Ra2EuB6O12 (R-3) by r2SCAN meta-GGA -> E_f -2.87 eV per atom
Cu3Ag (P4/nmm) by r2SCAN meta-GGA -> second-order elastic constant C11 185 GPa, second-order elastic constant C12 101 GPa, second-order elastic constant C13 136 GPa, second-order elastic constant C33 145 GPa, second-order elastic constant C44 70.5 GPa, second-order elastic constant C66 53.3 GPa